compound & symmetry & system & functional & remark & surface energy [J/m^2] \\
\hline
LiNbO3-type MgTiO3 & R3c & (10-14) slab & DFT (r2SCAN) & - & 1.49 \\
PdS2 & C2/c & (10-1) surface & DFT (r2SCAN) & may be polar & 1.19 \\
Lu2WO6 & P2/c & (21-1) surface & DFT (r2SCAN) & - & 1.07 \\
Ba2TeI2 & R-3m & (0001) slab & r²SCAN+rVV10 & - & 0.07 \\